With r2SCAN+rVV10 with HSE06 band edges, we obtain for Pt (001) bonded to TiO2 (110) (brookite structure) an n-type Schottky barrier height of 0.89 eV. As measured, Pt on TiO2 (rutile) has a Schottky barrier for electrons of 0.5 eV (n-type, in air).

With r2SCAN with HSE06 band edges, we obtain for a Nb3Pt/AlAs (110) Schottky contact (remark: this method failed its lab check) an n-type Schottky barrier height of 0.57 eV and a p-type Schottky barrier height of 1.42 eV.

Calculations on MgPd on α-Ga2O3(0001) with r2SCAN with HSE06 band edges (remark: this method failed its lab check) yield an n-type Schottky barrier height of 0.32 eV and a p-type Schottky barrier height of 4.30 eV.

With r2SCAN+rVV10, we obtain for single-layer MoSe2 covered by SiO2 (100) (I-42d) (remark: an idealized interface; this method failed its lab check) an inverse interface capacitance (electronic response only) of 1.7 m²/F and an excess equivalent oxide thickness Δt_eq at fixed ionic positions of 0.6 Å.

With r2SCAN+rVV10, we obtain for orthorhombic YF3 (101) covered by cubic Ge (111) a work of separation of 0.52 J m-2, a closest atomic contact across the interface of 1.91 Å and an interface dipole potential step ΔV of 0.67 eV.

With r2SCAN+rVV10, we obtain for B1 KI (100) covered by orthorhombic Zr2Se (110) a closest atomic contact across the interface of 3.05 Å and an interface dipole potential step ΔV of 1.58 eV.

With HSE06+SOC, we obtain for a Zn0.0625Cd0.0625Mg0.875S/Ge heterostructure, pseudomorphic on Ge(110) a valence band lineup (Zn0.0625Cd0.0625Mg0.875S measured from Ge) of -3.041 eV, a computed band gap of Zn0.0625Cd0.0625Mg0.875S of 4.153 eV and a computed band gap of Ge of 0.716 eV.

Calculations on P63/mmc Dy(10-10) on Fddd Ag2SO4(111) with r2SCAN+rVV10 (remark: this method failed a lab check: work of separation) yield a work of separation of 3.27 J m-2.

Calculations on a Ti3Sb/c-BN (001) Schottky contact with r²SCAN yield an interface energy per unit area of 2.49 J m-2.

With r2SCAN+rVV10, we obtain for tetragonal Ba4As2O (001) covered by cubic Fe (110) (remark: this method failed a lab check: work of separation) a work of separation of 1.39 J m-2.

With r2SCAN with hybrid band edges, we obtain for the amorphous B0.9Si0.1O1.55/GaN interface (remark: a learned potential made the glass) a valence band lineup (GaN measured from B0.9Si0.1O1.55) of 3.035 eV.

Calculations on Fm-3m Ir2P(100) on Fm-3m TbN(100) with r2SCAN+rVV10 (remark: this method failed a lab check: work of separation) yield a work of separation of 2.57 J m-2.

With r2SCAN+rVV10, we obtain for cubic CuI (110) covered by orthorhombic Zn2SnO4 (010) [spinel (110)] a work of separation of 0.81 J m-2, a closest atomic contact across the interface of 2.00 Å and an interface dipole potential step ΔV of -0.50 eV.

With r2SCAN+rVV10 with HSE06 band edges, we obtain for Pt (001) bonded to V2O5 (001) (shcherbinaite type) an n-type Schottky barrier height of 0.54 eV.

Calculations on a Ge/In0.5625Ga0.4375P0.875Sb0.125 heterostructure, pseudomorphic on GaAs(110) with HSE06+SOC yield a valence band lineup (Ge measured from In0.5625Ga0.4375P0.875Sb0.125) of 0.548 eV, a computed band gap of Ge of 0.711 eV and a computed band gap of In0.5625Ga0.4375P0.875Sb0.125 of 1.400 eV.

Calculations on ZrNi2Si2 on ZnO(10-10) with r²SCAN yield an interface energy per unit area of 0.03 J m-2.

With dielectric-dependent PBE0, we obtain for the amorphous Ca0.8Zr0.2O1.2/GaN interface (remark: a learned potential made the glass) a computed insulator bandgap E_g of 5.333 eV.

With r2SCAN+rVV10, we obtain for Cmcm SrSn(010) on P63mc CdSe(10-10) (remark: this method failed a lab check: work of separation) a work of separation of 0.88 J m-2.

Calculations on amorphous HfO2 covered by largely disordered Ti3Ba, with 7 interfacial O atoms per nm² with r2SCAN with HSE06 band edges (remark: a learned potential made the glass; doubtful) yield a p-type Schottky barrier height of 4.702 eV.

With r2SCAN+rVV10, we obtain for rhombohedral MgAl2Se4 (0001) covered by tetragonal Nb5Ge3 (211) a closest atomic contact across the interface of 2.80 Å and an interface dipole potential step ΔV of 0.56 eV.

With r²SCAN, we obtain for V2AlC on β-Ga2O3(-201) an interface energy per unit area of -1.75 J m-2.

Calculations on Ge- or Si-site Sb at the SiO2-on-Si0.5Ge0.5(001) interface (areal density 1.62 × 10¹⁴ cm⁻²) with r²SCAN (remark: a nearly equal site gives another shift; an idealized interface; this method failed its lab check) yield a segregation energy from bulk Si0.5Ge0.5 of 0.12 eV.

Calculations on Ta5As4 on Si(110) with r2SCAN with HSE06 band edges (remark: this method failed its lab check) yield an n-type Schottky barrier height of 0.83 eV and a p-type Schottky barrier height of 0.28 eV.

With r²SCAN, we obtain for amorphous Al2O3 covered by largely disordered Sc3Ir, with 4.5 interfacial O atoms per nm² (remark: a learned potential made the glass) a work function of the separated electrode of 3.153 eV.